When GaSe in P-3m1 is calculated with r2SCAN+rVV10, the density is 5.02 g/cm³ and the cohesive energy is 3.54 eV/atom. When GaSe (hexagonal) is measured, the density is 5.03 g/cm³ (300 K).
We ran DFT (r2SCAN) on BaCo₂Al₉ in P6/mmm and found that its density is 3.89 g/cm³, its energy above competing phases is -61 meV/atom, its cohesive energy is 4.07 eV/atom and its states at Fermi level is 0.13 per eV per atom.